* NiTiTeO₆ in P4₂nm, #102, temperature: 300: Boltzmann equation in r2SCAN+U (remark: without scattering by spins) isotropically averaged lattice contribution to the thermal conductivity at 300 K (DFT+U, r2SCAN functional) 15.65 W/mK, lattice thermal conductivity along the least conductive direction at 300 K (BTE, r2SCAN+U) 15.54 W/mK, κL,max/κL,min at 300 K from the r²SCAN+U phonon BTE 1.01
* orthorhombic MgGeN2 in Pna21, temperature: 500: Boltzmann equation in the hybrid HSE06 average lattice thermal conductivity at 500 K from the Boltzmann transport equation (HSE06) 35.58 W/mK, min. principal κL (500 K, BTE, HSE06) 34.07 W/mK, ratio of maximum to minimum directional lattice thermal conductivity at 500 K from the Boltzmann transport equation with HSE06 1.09, average fractional linewidth Γ/ω at T = 500 K from the HSE06 phonon BTE 0.78 %, fractional contribution of the wave-like channel to κph at T = 500 K (BTE, HSE06 force constants) 1.14 %
* Ba3La4O9 in R3, carriers: electrons: HSE06 hybrid DFT minimum vertical separation between the two lowest conduction bands near the CBM (HSE06, up to 5 eV) 1.06 eV
* rocksaline MgMoN₂: PBEsol, with HSE06's band energies hole transport relaxation time τh 150 fs, mobility of holes in the c direction for tetragonal, trigonal or hexagonal symmetry 290 cm²/(V s), hole mobility along the highest-mobility axis (full matrix elements) 750 cm²/(V s), magnitude of the thermoelectric power α for hole doping of 10¹⁸ cm⁻³ within that model 340 μV/K, valence-band DOS mass m*_DOS based on HSE06 band energies 0.47 m₀, ab-plane electron mobility μe for tetragonal, trigonal or hexagonal symmetry 260 cm²/(V s)